DFT results

| Formula | Space group | Theory | Result |
|---|---|---|---|
| rhombohedral AgCa₂Si | #160 | r2SCAN+rVV10 | average net Bader charge per Ca atom 1.07 e; average net Bader charge per Ag atom -1.01 e; average net Bader charge per Si atom -1.13 e |
| orthorhombic AgScSe₃Sn | #62 | r2SCAN+rVV10 | average net Bader charge per Ag atom 0.25 e; average net Bader charge per Sc atom 1.78 e; average net Bader charge per Sn atom 0.87 e; average net Bader charge per Se atom -0.97 e |
| triclinic C₁₉H₁₁NO₂RuS | #2 | r2SCAN+rVV10 | average net Bader charge per N atom -1.29 e; average net Bader charge per H atom 0.06 e; average net Bader charge per Ru atom 1.01 e; average net Bader charge per C atom 0.12 e; average net Bader charge per O atom -1.21 e; average net Bader charge per S atom -0.23 e |
| orthorhombic Dy₃Tl₅ | #63 | DFT (r2SCAN) | average net Bader charge per Dy atom 1.47 e; average net Bader charge per Tl atom -0.88 e |
| cubic Ag₂Pd₆S | #225 | DFT (r2SCAN) | average net Bader charge per Pd atom -0.02 e; average net Bader charge per Ag atom 0.17 e; average net Bader charge per S atom -0.22 e |
| La3NSe3 | Pnma | r2SCAN+rVV10 | average net Bader charge per La atom 1.85 e; average net Bader charge per N atom -1.68 e; average net Bader charge per Se atom -1.29 e |
| orthorhombic NNiTi₂ | #63 | DFT (r2SCAN) | average net Bader charge per Ti atom 1.48 e; average net Bader charge per Ni atom -1.08 e; average net Bader charge per N atom -1.88 e |
| NaGe | C2/c | DFT (r2SCAN) | average net Bader charge per Na atom 0.82 e; average net Bader charge per Ge atom -0.82 e |
| Ti2CuB2 | Cmmm | DFT (r2SCAN) | average net Bader charge per Ti atom 1.45 e; average net Bader charge per Cu atom -0.81 e; average net Bader charge per B atom -1.04 e |
| triclinic C₁₃H₁₅AlN₂ | #2 | r2SCAN+rVV10 | average net Bader charge per N atom -1.50 e; average net Bader charge per H atom 0.03 e; average net Bader charge per Al atom 2.42 e; average net Bader charge per C atom 0.01 e |
| monoclinic Au₃Mg₄Pt₂ | #12 | DFT (r2SCAN) | average net Bader charge per Mg atom 1.62 e; average net Bader charge per Pt atom -1.53 e; average net Bader charge per Au atom -1.14 e |
| Chevrel phase ErMo₆S₈ | - | DFT (r2SCAN) | average net Bader charge per Er atom 2.02 e; average net Bader charge per Mo atom 0.98 e; average net Bader charge per S atom -0.99 e |